r2SCAN+U predicts that Ca2MnV2O8·2H2O (P-1) has an O–H nearest-neighbor distance of 0.98 Å, a V–O nearest-neighbor distance of 1.68 Å, a Mn–O nearest-neighbor distance of 2.10 Å and a Ca–O nearest-neighbor distance of 2.34 Å.